Simulation summary

Within DFT (r2SCAN), HfTiMo2Si8 in No. 6 (+0.8% equibiaxial strain in (100)) is found to have a density of states N(E) averaged over approximately EF ± 0.4 eV of 0.374 states/eV per atom, an energy difference ΔE with respect to the unstrained lattice of 1.447 meV atom⁻¹ and a mean in-plane stress σ∥ (positive = tensile) of 1.969 GPa.